First-principles data

AlN (P63mc), Ga on Al's site at the threading mixed (a+c) dislocation, Burgers vector 1/3⟨11-23⟩, line along [0001], glide plane (1-100), lowest core structure found, one defect per 10.0 Å of line by DFT (r2SCAN) (remark: this method missed its lab check in Si; may not be converged with the cell's size) → Eb to the dislocation (Eb > 0 attractive), EF − E_VBM = 0.9 eV 0.30 eV, Eb to the dislocation (Eb > 0 attractive), EF − E_VBM = 3.58 eV 1.75 eV
clean (110) facet of W, reaction AlMe3 → AlMe2* + Me* (AlMe3 = trimethylaluminium) at a full inhibitor layer of aniline (bound by aniline → C6H6N* + ½ H2; 2.0 per nm²), less one molecule per cell,, 1.48 nm² supercell by r²SCAN+rVV10 → Al–C distance between the reacting atoms in the transition state 2.23 Å, Al–W distance between the reacting atoms in the transition state 2.73 Å, C–W distance between the reacting atoms in the transition state 2.44 Å
[CdF(H2O)5]⁺(aq), octahedral, S = 0 by B3LYP-D4/C-PCM with no outer waters → O–H bond length for the most positively charged H 0.971 Å, ZPE 315.7 kJ/mol, Cd coordination number 6
amorphous oxide with a metal composition of In:Ga:Zn = 1:3:2, O atom (neighbours Ga at 1.87 Å (which has 4 O), Zn at 1.99 Å (5 O), In at 2.13 Å (4 O); 5.29 Å from the defect) at an O vacancy (charge +1; the missing O was bonded to 2 Ga and 1 Zn; nearest metals Zn at 2.0 Å, Ga at 2.3 Å, Ga at 2.4 Å, Ga at 3.0 Å and In at 3.4 Å) by DFT (r2SCAN) (remark: a learned potential made the glass; this form is never the stable one in HSE06) → s-projected atomic spin population (PAW sphere) 0.011 electrons, α minus β p-electron population in the atom's PAW sphere 0.093 electrons
Hf(NH2)I adsorbate on the Hf/N-terminated HfN(100) facet by rev-vdW-DF2 (remark: the program warned about an electronic state) → nearest surface N distance from adsorbate Hf 2.07 Å, shortest Hf-Hf bond length at the adsorbate/surface interface 3.10 Å, nearest surface Hf distance from adsorbate I 3.08 Å, nearest surface Hf distance from adsorbate N 2.32 Å, d(Hf–I) in the adsorbate 2.84 Å, d(Hf–N) in the adsorbate 2.14 Å
amorphous oxide with a metal composition of In:Ga:Zn = 3:1:2, O atom (bonded to 2 In, 1 Ga and 1 Zn; 2.52 Å from the defect) at an O vacancy holding two H (charge +2; as one H on metal and a hydroxyl; the missing O was bonded to 2 In, 1 Ga and 1 Zn; nearest metals In at 2.0 Å, In at 2.2 Å, Ga at 2.2 Å, Zn at 2.9 Å and Ga at 3.4 Å) by DFT (r2SCAN) (remark: such values missed their lab check; a learned potential made the glass) → ¹⁷O quadrupole coupling constant (C_Q) -2.06 MHz, quadrupolar asymmetry parameter ηQ 0.21
the gas-phase ion-pair formation e⁻ + SnMe3(tBu) → SnMe3⁻ + tBu⁺ + e⁻ by ωB97M-V//ωB97X-D3(BJ) (remark: not checked against measurements) → thermodynamic threshold energy at 0 K 7.65 eV
isolated neutral Na–S diatomic system, lowest-energy state found, with respect to the isolated atoms by scalar-relativistic Hartree-Fock (remark: not checked against measurements) → energy relative to the separated atoms at R = 0.9 Å 64.61 eV, energy relative to the separated atoms at R = 1 Å 43.23 eV, energy relative to the separated atoms at R = 1.1 Å 30.11 eV, energy relative to the separated atoms at R = 1.2 Å 21.60 eV, energy relative to the separated atoms at R = 1.3 Å 15.65 eV, energy relative to the separated atoms at R = 1.4 Å 11.13 eV
CH3C(CH)CH2* → CH3C(CH)CH* + H* on Al/Ni-terminated NiAl(110) by optB88-vdW//rev-vdW-DF2 (remark: not checked against measurements) → reaction energy with each species adsorbed separately 0.07 eV
dried amorphous SiO2 surface with strained, exposed Si and a free OH density of 1.4 nm⁻², O atom (bonded to H and C, and to Si of the surface) of intact adsorbed iPrOH, areal coverage of 0.69 per square nanometer by r²SCAN+rVV10 (remark: one small patch, and a learned potential made the glass; the surface is metastable, as it has a lower form; at best metastable, as a reacted form is lower) → bond length d(O-H) 0.97 Å, bond length d(O-C) 1.50 Å, O–Si bond length to the surface 1.82 Å, height above the topmost non-hydrogen atom of the adsorbate-free surface 0.2 Å
gas-phase reaction SiH3Me → SiH3 + Me by a collision-limit estimate on ωB97M(2)//PBE0-D3(BJ) (remark: not checked against measurements) → log₁₀ of the upper-bound high-pressure-limit rate coefficient in s⁻¹ at 200 °C -23.3, log₁₀ of the upper-bound high-pressure-limit rate coefficient in s⁻¹ at 300 °C -16.1, log₁₀ of the upper-bound high-pressure-limit rate coefficient in s⁻¹ at 400 °C -11.0
L12 Zr3Al by RPBE + Boltzmann transport (remark: the same calculation in r2SCAN missed its lab check) → electron mean free path λ at 295 K, from the ρλ product and the phonon-limited resistivity 4.30 nm, current-weighted electron MFP at 295 K 4.66 nm